DFT results

crystal & symmetry & method & DOS within ~0.4 eV of E$_F$ [states/eV per atom] & ΔH$_{mix}$ relative to Ti$_2$Ta$_2$C$_3$ (C2/m) and Ti$_2$Mo$_2$C$_3$ (C2/m) [meV/atom] \\
\hline
triclinic Ti$_4$Ta$_3$MoC$_6$ & P1 & r2SCAN meta-GGA & 0.371 & 1.359 \\